HSE run on monoclinic AgCdInS3 (silver cadmium indium sulfide) (space group Cm) finished: unit-cell edge length a = 13.74 Å, b-axis lattice constant = 4.103 Å, length of lattice vector c = 5.915 Å, ρ_calc = 4.759 g/cm^3, mean nearest-neighbour distance = 2.482 Å, angle β between the conventional lattice vectors a and c = 115.5 °
HSE run on tetragonal Nb-Mo-W-Al compound NbMoWAl (space group P4/mmm), m/n superlattice, m = 2, n = 2 finished: electronic DOS in a window of about ±0.4 eV centered on the Fermi energy = 0.570 states/eV per atom
PET-OMat-S (machine-learned potential) run on tetragonal Ti-Rh-Au compound Ti2RhAu3 (space group P4mm) finished: C44 = 72.17 GPa, Γ-point frequency of the computational cell's topmost phonon branch = 250.4 cm-1, νH = 0.401
GGA-PBEsol run on rhombohedral cesium dichlorobromide (space group R-3m) finished: volume = 31.9 Å³ per atom